Calculated properties

one-shot HSE06 on r²SCAN+rVV10 orbitals and geometries predicts that an unsupported (111) nanosheet comprising 5 cationic layers of orthorhombic Pbcn-ZrO2 (HF adsorbed on both surfaces at 1 per 48 Å² each, indexed to lattice parameters 5.0, 5.6 and 5.2 Å) (remark: not checked against measurements; the Pbcn crystal isn't quite a minimum; it may have no barrier to the lower form; sensitive to the arrangement of H; only metastable; the k-mesh can miss a band edge) has an E_vac − E_CBM(bulk) at the surface with the higher vacuum level of 2.27 eV and an electron affinity χ of the lower-E_vac face, referenced to the bulk conduction band minimum of 1.72 eV.